DFT results

With AFQMC on the volume (with the RPA's size correction), we obtain for NaSnP in P6_3mc an AFQMC atomic volume of 25.19 Å³/atom, a ΔV/V (AFQMC − DFT) of 0.2 % and an auxiliary-field QMC bulk modulus B of 33 GPa.